Relaxed structures from a DFT study of Zn on Ga's site at the perfect basal screw dislocation in GaN (P63mc)

They can include metastable forms and reference structures, such as a clean host or a free molecule. Learned potentials proposed many of the starting structures, and made any amorphous part.

The defect in the dipole's cell (Ga287N288Zn, net moment 1 μB), relaxed in r2SCAN:
576
Lattice="16.6421 -15.5336 1.5917 16.5744 15.5336 -1.592 0 0 12.7345" pbc="T T T"
N 23.268 7.444 -0.681
Ga 10.365 8.081 -0.631
N 12.206 7.449 -0.477
Ga 21.431 8.092 -0.513
N 21.435 10.045 -0.493
Ga 12.213 10.658 -0.49
N 21.428 4.876 -0.406
Ga 12.22 5.498 -0.419
N 17.738 7.458 -0.407
Ga 15.898 8.09 -0.4
N 15.9 10.04 -0.402
Ga 17.738 10.679 -0.395
Ga 21.403 2.925 -0.251
N 15.905 4.864 -0.315
Ga 17.741 5.508 -0.325
N 17.734 12.63 -0.319
Ga 15.895 13.264 -0.294
N 12.204 2.262 -0.185
N 17.725 2.274 -0.139
Ga 15.893 2.914 -0.148
N 15.929 -0.318 0.134
Ga 17.758 0.328 0.107
N 21.428 -0.324 0.18
Ga 12.241 0.317 0.18
N 3.86 2.275 0.211
Ga 29.734 2.905 0.213
N 17.769 -2.903 0.318
Ga 15.93 -2.268 0.296
Ga 23.237 0.338 0.252
N 12.246 -2.92 0.39
Ga 21.457 -2.273 0.403
N 10.431 -0.325 0.378
N 25.996 2.236 0.371
Ga 10.413 -2.269 0.534
Ga 23.306 -4.855 0.642
N 23.291 -2.905 0.603
Ga 7.609 2.903 0.561
N 7.613 4.853 0.61
Ga 26.048 5.48 0.644
N 10.404 -5.501 0.658
N 27.011 -5.501 0.932
Ga 6.7 -4.848 0.942
N 9.43 7.442 0.947
Ga 24.202 8.084 0.889
N 6.69 -2.893 0.967
Ga 27.023 -2.295 1.034
Ga 24.212 2.894 1.039
N 24.217 4.849 0.988
Ga 9.443 5.489 0.962
N 20.5 7.461 1.093
Ga 13.135 8.084 1.123
N 13.139 10.031 1.11
Ga 20.504 10.679 1.116
N 28.859 -2.933 1.204
Ga 4.854 -2.271 1.178
N 27.039 -0.379 1.16
N 9.392 2.247 1.242
N 13.147 4.859 1.197
Ga 20.501 5.512 1.188
N 14.975 7.452 1.192
Ga 18.661 8.095 1.178
N 18.664 10.045 1.188
Ga 14.976 10.673 1.192
Ga 6.645 0.35 1.32
N 18.664 4.871 1.273
Ga 14.982 5.501 1.263
N 14.976 12.623 1.281
Ga 18.658 13.267 1.281
N 4.838 -0.319 1.394
Ga 28.827 0.308 1.438
N 20.474 2.274 1.383
Ga 13.136 2.911 1.396
Ga 18.649 2.92 1.431
N 32.535 -0.319 1.464
Ga 1.147 0.328 1.486
N 14.969 2.27 1.459
N 14.996 -13.265 1.735
N 18.688 -0.315 1.724
Ga 15.001 0.321 1.708
Ga 20.515 0.338 1.735
Ga 18.679 -12.612 1.757
N 13.177 -0.324 1.787
N 28.801 2.252 1.797
Ga 4.794 2.926 1.842
N 18.697 -10.662 1.915
Ga 15.011 -10.034 1.929
N 15.009 -2.91 1.905
Ga 18.693 -2.265 1.901
N 24.244 -0.318 1.922
N 13.176 -10.681 2
Ga 20.534 -10.021 1.999
N 15.007 -8.083 1.996
Ga 18.695 -7.438 2.008
N 18.698 -5.488 1.996
Ga 15.009 -4.86 1.994
N 20.531 -2.9 2.001
Ga 13.171 -2.273 1.955
Ga 9.446 0.318 1.961
N 6.59 2.243 2.026
Ga 26.968 2.875 1.985
N 20.534 -8.073 2.093
Ga 13.166 -7.451 2.067
N 13.171 -5.501 2.079
Ga 20.539 -4.853 2.065
N 9.464 -8.097 2.244
N 9.463 -2.907 2.168
Ga 24.247 -2.248 2.194
N 26.989 4.835 2.198
Ga 6.663 5.49 2.191
Ga 24.236 -7.449 2.296
N 24.242 -5.493 2.258
Ga 9.472 -4.857 2.262
N 7.634 -5.494 2.511
Ga 26.079 -4.856 2.51
Ga 7.64 -2.256 2.549
N 23.268 7.445 2.502
N 26.069 -2.902 2.597
N 10.388 4.85 2.595
Ga 23.271 5.49 2.59
Ga 10.365 8.084 2.552
N 12.205 7.45 2.707
Ga 21.432 8.092 2.67
N 21.435 10.045 2.691
Ga 12.209 10.671 2.693
N 3.921 -2.901 2.769
Ga 29.78 -2.275 2.823
N 7.688 -0.312 2.76
Zn 26.043 0.321 2.819
N 23.213 2.253 2.757
Ga 10.378 2.907 2.831
N 21.429 4.876 2.778
Ga 12.219 5.499 2.765
N 17.738 7.458 2.776
Ga 15.898 8.09 2.784
N 15.9 10.04 2.782
Ga 17.739 10.68 2.788
Ga 21.411 2.925 2.934
N 15.905 4.864 2.869
Ga 17.741 5.508 2.859
N 17.735 12.631 2.864
Ga 15.896 13.266 2.889
N 29.784 -0.325 3
Ga 3.901 0.339 3.034
N 12.204 2.262 2.998
N 17.726 2.275 3.044
Ga 15.894 2.915 3.035
N 2.077 -0.316 3.052
Ga 31.608 0.322 3.073
N 17.756 -13.259 3.327
Ga 15.923 -12.619 3.339
N 15.93 -0.318 3.317
Ga 17.76 0.328 3.29
N 21.465 -0.312 3.371
Ga 12.241 0.317 3.363
Ga 23.29 0.358 3.422
N 3.86 2.275 3.394
Ga 29.74 2.912 3.394
N 15.937 -10.67 3.506
Ga 17.773 -10.025 3.513
N 17.77 -2.903 3.502
Ga 15.931 -2.268 3.48
N 21.463 -10.657 3.592
Ga 12.246 -10.042 3.614
N 17.771 -8.075 3.593
Ga 15.931 -7.443 3.587
N 15.934 -5.493 3.587
Ga 17.773 -4.853 3.579
N 12.246 -2.919 3.573
Ga 21.469 -2.263 3.588
N 10.43 -0.325 3.562
N 25.996 2.297 3.617
N 12.237 -8.089 3.667
Ga 21.466 -7.44 3.698
N 21.473 -5.487 3.673
Ga 12.243 -4.866 3.675
Ga 10.413 -2.269 3.718
Ga 7.609 2.903 3.745
Ga 10.397 -7.453 3.82
N 10.404 -5.5 3.841
Ga 23.311 -4.842 3.826
N 23.306 -2.885 3.79
N 7.613 4.853 3.793
Ga 26.048 5.486 3.829
N 23.303 -8.089 3.867
N 27.012 -5.497 4.115
Ga 6.701 -4.849 4.125
Ga 9.443 5.491 4.145
N 9.43 7.445 4.13
Ga 24.202 8.085 4.073
N 6.69 -2.893 4.151
Ga 27.022 -2.244 4.223
Ga 24.216 2.915 4.238
N 24.214 4.867 4.177
N 20.501 7.462 4.276
Ga 13.134 8.088 4.305
N 13.137 10.037 4.29
Ga 20.504 10.68 4.299
N 28.851 -2.914 4.386
Ga 4.854 -2.271 4.361
N 27.08 -0.305 4.448
N 9.392 2.248 4.425
N 13.147 4.859 4.38
Ga 14.982 5.503 4.447
Ga 20.502 5.513 4.371
N 14.974 7.453 4.375
Ga 18.661 8.095 4.361
N 18.664 10.046 4.371
Ga 14.975 10.675 4.375
Ga 6.645 0.35 4.504
N 18.665 4.872 4.456
N 14.975 12.624 4.465
Ga 18.658 13.268 4.464
N 4.838 -0.319 4.577
N 32.538 -0.317 4.647
Ga 28.87 0.328 4.623
N 14.969 2.27 4.642
N 20.474 2.277 4.565
Ga 13.136 2.912 4.58
Ga 18.65 2.921 4.613
Ga 1.149 0.329 4.669
N 15 -13.263 4.917
Ga 18.679 -12.612 4.94
N 18.694 -0.314 4.905
Ga 15.001 0.322 4.891
Ga 20.521 0.341 4.915
N 13.177 -0.324 4.97
N 28.822 2.273 4.985
Ga 4.794 2.926 5.025
N 18.698 -10.661 5.098
Ga 15.014 -10.031 5.111
N 15.009 -2.91 5.087
Ga 13.171 -2.273 5.138
Ga 18.696 -2.265 5.083
Ga 9.445 0.318 5.144
N 13.179 -10.674 5.181
Ga 20.535 -10.02 5.182
N 15.008 -8.081 5.179
Ga 13.167 -7.448 5.249
Ga 18.695 -7.438 5.191
N 18.7 -5.487 5.179
Ga 15.009 -4.859 5.177
Ga 20.541 -4.851 5.248
N 20.535 -2.899 5.181
N 24.303 -0.303 5.183
N 6.59 2.243 5.209
Ga 26.995 2.929 5.168
N 20.535 -8.071 5.275
N 13.172 -5.499 5.261
N 9.465 -8.091 5.426
N 24.245 -5.487 5.442
Ga 9.472 -4.857 5.446
N 9.463 -2.906 5.351
Ga 24.251 -2.245 5.396
N 26.999 4.869 5.388
Ga 6.663 5.49 5.373
Ga 24.237 -7.445 5.479
N 7.634 -5.492 5.695
Ga 26.082 -4.848 5.69
Ga 7.64 -2.256 5.732
N 23.267 7.45 5.688
Ga 10.364 8.086 5.734
N 26.075 -2.892 5.778
N 10.388 4.851 5.777
Ga 23.269 5.497 5.777
N 7.687 -0.312 5.943
N 23.2 2.251 5.943
Ga 12.219 5.5 5.947
N 12.205 7.451 5.889
Ga 21.43 8.094 5.854
N 21.435 10.047 5.875
Ga 12.209 10.671 5.877
N 3.921 -2.901 5.953
Ga 29.78 -2.269 6.007
Ga 26.057 0.34 5.998
Ga 10.378 2.907 6.014
N 21.428 4.88 5.963
Ga 17.74 5.508 6.042
N 17.738 7.459 5.96
Ga 15.898 8.091 5.967
N 15.9 10.041 5.966
Ga 17.738 10.68 5.972
N 17.734 12.631 6.048
Ga 21.403 2.929 6.12
N 15.905 4.865 6.052
Ga 15.896 13.266 6.073
N 2.077 -0.315 6.236
N 29.801 -0.322 6.194
Ga 3.902 0.339 6.218
N 12.204 2.262 6.181
N 17.725 2.275 6.226
Ga 15.893 2.915 6.218
Ga 31.619 0.324 6.262
N 17.758 -13.259 6.51
Ga 15.926 -12.617 6.523
N 15.931 -0.318 6.499
Ga 12.241 0.317 6.546
Ga 17.761 0.328 6.471
N 21.449 -0.317 6.558
Ga 23.255 0.355 6.623
N 3.86 2.275 6.577
Ga 29.752 2.917 6.581
N 15.938 -10.668 6.689
Ga 17.774 -10.025 6.696
N 17.771 -2.902 6.683
Ga 15.931 -2.268 6.662
N 10.43 -0.325 6.745
N 26.002 2.254 6.749
N 21.463 -10.657 6.775
Ga 12.257 -10.029 6.8
N 17.772 -8.075 6.776
Ga 15.932 -7.442 6.77
N 15.935 -5.492 6.77
Ga 17.774 -4.853 6.762
N 12.246 -2.919 6.757
Ga 21.464 -2.268 6.774
N 12.242 -8.08 6.85
Ga 21.466 -7.441 6.881
N 21.471 -5.488 6.856
Ga 12.244 -4.866 6.859
Ga 10.413 -2.269 6.901
Ga 7.609 2.903 6.928
N 23.303 -8.089 7.049
Ga 10.399 -7.45 7.003
N 10.404 -5.498 7.025
Ga 23.31 -4.845 7.011
N 23.302 -2.89 6.978
N 7.612 4.852 6.976
Ga 26.05 5.497 7.015
N 27.011 -5.495 7.297
Ga 6.7 -4.847 7.309
N 6.69 -2.892 7.335
Ga 9.443 5.49 7.328
N 9.43 7.443 7.312
Ga 24.201 8.09 7.258
Ga 27.022 -2.261 7.419
Ga 24.216 2.908 7.411
N 24.219 4.859 7.358
Ga 4.854 -2.271 7.545
N 20.5 7.463 7.46
Ga 13.134 8.086 7.489
Ga 18.66 8.096 7.545
N 13.137 10.035 7.474
Ga 20.504 10.68 7.483
N 28.853 -2.916 7.57
N 27.041 -0.319 7.588
N 9.392 2.247 7.609
N 13.147 4.859 7.563
N 18.663 4.873 7.64
Ga 14.982 5.502 7.63
Ga 20.5 5.514 7.555
N 14.974 7.453 7.559
N 18.663 10.046 7.555
Ga 14.975 10.675 7.559
N 14.973 12.624 7.648
Ga 18.658 13.267 7.649
Ga 6.644 0.35 7.688
N 20.468 2.276 7.749
N 4.837 -0.319 7.762
N 32.541 -0.319 7.836
Ga 28.851 0.321 7.793
N 14.968 2.27 7.824
Ga 13.135 2.911 7.763
Ga 18.646 2.922 7.797
Ga 1.151 0.329 7.856
N 15.009 -13.261 8.103
Ga 18.679 -12.612 8.124
N 18.686 -0.316 8.089
Ga 15.001 0.321 8.073
Ga 20.51 0.34 8.101
N 13.176 -0.324 8.153
N 28.814 2.265 8.16
Ga 4.794 2.925 8.209
N 18.697 -10.661 8.282
Ga 15.018 -10.029 8.296
N 15.009 -2.909 8.27
Ga 13.171 -2.273 8.321
Ga 18.693 -2.266 8.267
Ga 9.445 0.318 8.328
Ga 26.987 2.91 8.336
N 13.184 -10.67 8.368
Ga 20.534 -10.021 8.365
N 15.01 -8.079 8.363
Ga 13.169 -7.446 8.435
Ga 18.695 -7.439 8.375
N 13.172 -5.498 8.445
N 18.698 -5.489 8.362
Ga 15.01 -4.858 8.36
Ga 20.539 -4.854 8.431
N 20.53 -2.902 8.365
N 24.294 -0.309 8.369
N 6.59 2.243 8.393
N 20.534 -8.073 8.458
N 9.463 -2.906 8.535
N 9.463 -8.085 8.612
N 24.242 -5.494 8.625
Ga 9.472 -4.856 8.63
Ga 24.247 -2.253 8.582
N 26.996 4.854 8.564
Ga 6.662 5.487 8.557
Ga 24.235 -7.449 8.662
N 7.634 -5.489 8.88
Ga 26.079 -4.856 8.876
Ga 7.64 -2.256 8.916
N 23.267 7.446 8.87
Ga 10.365 8.08 8.918
N 26.07 -2.905 8.965
N 10.388 4.85 8.961
Ga 23.27 5.492 8.959
Ga 21.431 8.093 9.038
N 3.921 -2.901 9.137
N 7.687 -0.312 9.127
N 23.198 2.245 9.121
N 21.428 4.878 9.145
Ga 12.219 5.498 9.131
N 12.206 7.448 9.073
N 17.737 7.458 9.144
N 15.899 10.041 9.149
N 21.435 10.046 9.058
Ga 12.209 10.666 9.061
Ga 29.777 -2.272 9.191
Ga 26.046 0.322 9.184
Ga 10.378 2.906 9.198
N 15.904 4.864 9.235
Ga 17.739 5.508 9.226
Ga 15.897 8.091 9.151
Ga 17.738 10.68 9.156
N 17.733 12.631 9.232
Ga 21.402 2.927 9.302
Ga 15.894 13.265 9.257
N 2.077 -0.316 9.423
N 29.783 -0.324 9.37
Ga 3.901 0.339 9.404
Ga 31.607 0.322 9.443
N 12.204 2.262 9.365
N 17.723 2.275 9.41
Ga 15.892 2.915 9.402
N 17.76 -13.259 9.695
Ga 15.929 -12.617 9.709
N 15.927 -0.318 9.683
N 21.442 -0.32 9.74
Ga 12.241 0.316 9.73
Ga 17.755 0.328 9.655
Ga 15.929 -2.268 9.846
Ga 23.25 0.349 9.812
N 3.86 2.275 9.762
Ga 29.743 2.911 9.762
N 15.939 -10.668 9.875
Ga 17.775 -10.025 9.881
Ga 17.772 -4.854 9.946
N 12.246 -2.918 9.941
N 17.768 -2.904 9.867
N 10.43 -0.325 9.929
N 25.997 2.246 9.921
N 21.462 -10.658 9.959
Ga 12.253 -10.033 9.982
N 12.24 -8.083 10.034
N 17.772 -8.076 9.96
Ga 15.932 -7.442 9.955
N 15.934 -5.493 9.954
N 21.468 -5.492 10.04
Ga 12.244 -4.865 10.043
Ga 21.46 -2.271 9.957
Ga 21.464 -7.444 10.065
Ga 10.413 -2.269 10.085
Ga 7.609 2.902 10.112
N 23.301 -8.093 10.232
Ga 10.399 -7.449 10.189
N 10.404 -5.497 10.209
Ga 23.307 -4.851 10.194
N 23.295 -2.897 10.159
N 7.612 4.852 10.16
Ga 26.049 5.489 10.194
Ga 24.201 8.086 10.441
N 27.012 -5.503 10.48
Ga 6.7 -4.847 10.493
N 6.69 -2.892 10.519
N 24.218 4.853 10.539
Ga 9.443 5.488 10.512
N 9.43 7.441 10.497
Ga 27.018 -2.272 10.601
Ga 24.212 2.902 10.591
N 20.5 7.462 10.644
Ga 4.854 -2.271 10.729
N 13.147 4.858 10.747
Ga 20.5 5.513 10.738
N 14.975 7.452 10.743
Ga 13.135 8.083 10.672
Ga 18.661 8.095 10.729
N 13.138 10.031 10.657
N 18.663 10.046 10.738
Ga 14.975 10.673 10.743
Ga 20.504 10.68 10.667
N 28.851 -2.921 10.754
N 27.032 -0.329 10.762
N 9.392 2.247 10.793
N 18.663 4.872 10.823
Ga 14.982 5.501 10.814
N 14.973 12.623 10.832
Ga 18.658 13.267 10.832
N 4.838 -0.319 10.946
Ga 6.645 0.35 10.872
N 20.467 2.275 10.932
Ga 13.136 2.911 10.947
N 32.531 -0.319 11.019
Ga 1.146 0.328 11.039
Ga 28.84 0.314 10.976
N 14.969 2.27 11.009
Ga 18.645 2.922 10.98
N 15.002 -13.263 11.285
Ga 18.679 -12.612 11.309
N 13.176 -0.324 11.338
N 18.679 -0.317 11.271
Ga 15.001 0.321 11.259
Ga 20.503 0.338 11.282
N 28.808 2.258 11.343
Ga 4.794 2.925 11.393
N 18.697 -10.662 11.467
Ga 15.015 -10.032 11.48
N 15.009 -8.081 11.547
N 18.696 -5.49 11.547
Ga 15.009 -4.859 11.545
N 15.009 -2.91 11.455
N 20.526 -2.906 11.547
Ga 13.171 -2.273 11.506
Ga 18.69 -2.267 11.451
N 24.284 -0.316 11.538
Ga 9.446 0.318 11.512
Ga 26.98 2.902 11.519
N 13.18 -10.675 11.55
Ga 20.534 -10.022 11.55
N 20.534 -8.074 11.643
Ga 13.168 -7.449 11.619
Ga 18.694 -7.44 11.559
N 13.172 -5.5 11.63
Ga 20.537 -4.857 11.615
N 6.59 2.242 11.577
N 9.463 -2.906 11.719
N 26.993 4.847 11.745
Ga 6.663 5.488 11.742
N 9.464 -8.091 11.794
Ga 24.234 -7.454 11.845
N 24.239 -5.501 11.807
Ga 9.472 -4.857 11.814
Ga 24.242 -2.261 11.76
N 7.634 -5.492 12.063
Ga 26.076 -4.867 12.057
N 26.062 -2.922 12.142
Ga 7.641 -2.256 12.1
N 10.388 4.85 12.145
Ga 23.271 5.489 12.141
N 3.921 -2.901 12.32
N 7.688 -0.312 12.311
N 23.197 2.24 12.302
Ga 29.776 -2.277 12.375
Ga 26.03 0.309 12.369
Ga 10.378 2.906 12.382
N 2.076 -0.316 12.604
N 29.773 -0.328 12.554
Ga 3.901 0.339 12.586
Ga 31.602 0.321 12.629
N 17.755 -13.26 12.879
Ga 15.923 -12.62 12.893
N 15.937 -10.67 13.058
N 21.463 -10.658 13.144
Ga 17.773 -10.026 13.065
N 17.771 -8.076 13.145
Ga 15.931 -7.444 13.139
N 15.934 -5.494 13.139
Ga 17.772 -4.854 13.13
Ga 12.25 -10.038 13.166
N 12.239 -8.087 13.218
Ga 21.464 -7.444 13.249
N 21.466 -5.492 13.224
Ga 12.244 -4.867 13.227
N 23.301 -8.092 13.418
Ga 10.398 -7.454 13.372
